First-principles data

Compound & Case & Method & Remark & E$_{seg}$ vs. substitutional solute in bulk Ru (E$_{seg}$ < 0: segregation favored) [eV] \\
\hline
Mg solute at the (10$\bar{1}$2)[1$\bar{2}$10] symmetrical tilt grain boundary in hcp Ru & Ru-site substitution, d = 3.4 Å from the GB plane, GB area per solute 0.69 nm² & DFT (r2SCAN) & this method missed its lab check & -0.31 \\